sodium tetrathiostannate (space group P4̄2₁c, #114); r2SCAN+rVV10; magnetization M 0.00 Bohr magnetons per atom
fcc zinc; DFT (r2SCAN); magnetization M 0.00 Bohr magnetons per atom
ScSb2Te2 (space group R-3m); r2SCAN+rVV10; magnetization M 0.00 Bohr magnetons per atom
BiY₂SbO₇ (space group C222₁, #20); DFT (r2SCAN); magnetization M 0.00 Bohr magnetons per atom
Zn8Sc3Ti10Ta3O40 (space group Pm); DFT (r2SCAN); magnetization M 0.00 Bohr magnetons per atom
HfTmTlSe₄ (space group P1̄, #2); r2SCAN+rVV10 (remark: 4f moments left out); magnetization M 0.00 Bohr magnetons per atom
SnAl₂MgAs₄ (space group I4̄, #82); DFT (r2SCAN); magnetization M 0.00 Bohr magnetons per atom
Na3PtAg2Sn3 (space group P-62m); DFT (r2SCAN); magnetization M 0.00 Bohr magnetons per atom